an oxygen vacancy close to the interface between amorphous Al₂O₃ and (-201) β-Ga₂O₃ (0.8 Å into the β-Ga2O3 from interface 2, at a site bonded to 3 Ga) was studied in r²SCAN (remark: one site in one model; a metastable level in HSE06; the same calculation in HSE06 missed its lab check), where its (+1/0) trap energy level above the β-Ga₂O₃ valence band (E_T − E_V) equals 1.82 eV.